c-silicon, hydrogen–palladium complex (H(i)–Pd(Si)), charge 0, C1 symmetry, local vibrational mode: the highest of 2, mainly a stretch of Pd-H | PBEsol at r2SCAN's lattice | harmonic frequency calculated in the 64-atom host supercell with one k-point 1614 cm^-1